diamond-cubic Ge [Fd-3m], Co on Ge's site, at the measured lattice, charge 0, spin 1/2, about C3v symmetry by r²SCAN on HSE06 geometries (remark: may be spin-contaminated) => total cobalt spin population 1.67 electrons, total germanium spin population -0.67 electrons